Computed values

* MgAl4As4Se (R3m, No. 160): r2SCAN harmonic mean of the directional hole effective masses 0.362 m_e
* NaIn2Br3 (Immm, No. 71): PBEsol harmonic mean of the directional hole effective masses 0.513 m_e
* LiAgIn2Se3S (P1, No. 1): r2SCAN harmonic mean of the directional hole effective masses 0.446 m_e, highest Γ-point phonon frequency of the simulation cell 350.5 1/cm, mixing enthalpy with respect to I-4 LiAgIn2S4 and I-4 LiAgIn2Se4 1.628 meV per atom
* BaLaBS4 (C2/m, No. 12): PBEsol harmonic mean of the directional hole effective masses 0.755 m_e, G_VRH 23.46 GPa, Hill-averaged Young's modulus 60.38 GPa, Poisson's ratio from the Hill-averaged bulk and shear moduli 0.287, longitudinal wave velocity of the polycrystalline aggregate 4.328 km/s
* SrSnSO6 (P312, No. 149): LDA harmonic mean of the directional hole effective masses 4.263 m_e
* PbAg2S2 (P-3m1, No. 164): r2SCAN harmonic mean of the directional hole effective masses 0.897 m_e
* RbTaSI2Cl2 (C2, No. 5): rMGGAC (remark: doubtful) harmonic mean of the directional hole effective masses 2.029 m_e
* RbCaCO3F (P-6m2): PBEsol (remark: doubtful) harmonic mean of the directional hole effective masses 1.505 m_e
* NaB2NbO6 (R-3): AM05 (remark: doubtful) harmonic mean of the directional hole effective masses 1.875 m_e
* Cu2SiSe2Te (Imm2, No. 44): r2SCAN harmonic mean of the directional hole effective masses 0.225 m_e
* Zn2HgAsI3 (Pm, No. 6): PBEsol harmonic mean of the directional hole effective masses 0.251 m_e, G_VRH 8.49 GPa, Hill-averaged Young's modulus 22.13 GPa, highest Γ-point phonon frequency of the simulation cell 257.4 1/cm, Poisson's ratio from the Hill-averaged bulk and shear moduli 0.303, longitudinal wave velocity of the polycrystalline aggregate 2.320 km/s
* In2GaAl2P3Sb2 (Cm, No. 8): r²SCAN+D3(BJ) harmonic mean of the directional hole effective masses 0.285 m_e, mixing enthalpy with respect to Imm2 Ga3Al2P3Sb2 and Imm2 In3Al2P3Sb2 -2.203 meV per atom
* B4AsP3 (Cm, No. 8): GFN1-xTB (tight binding) harmonic mean of the directional hole effective masses 0.283 m_e, G_VRH 135.3 GPa, Hill-averaged Young's modulus 316.3 GPa, highest Γ-point phonon frequency of the simulation cell 767.5 1/cm, mixing enthalpy with respect to P63mc BAs and P63mc BP 13.48 meV per atom, Poisson's ratio from the Hill-averaged bulk and shear moduli 0.169
* BaRaCaSO6 (F-43m): PBEsol (remark: doubtful) harmonic mean of the directional hole effective masses 2.202 m_e
* Y2GeMoO8 (I-4): r2SCAN (remark: doubtful) harmonic mean of the directional hole effective masses 3.471 m_e
* Al3BNP3 (Cm, No. 8): MS2 harmonic mean of the directional hole effective masses 0.388 m_e